Calculated properties

optPBE-vdW predicts that LaNiAl4Ge2 in R-3m, No. 166 has an average DOS within approximately ±0.2 eV of the Fermi level of 0.223 states/eV per atom.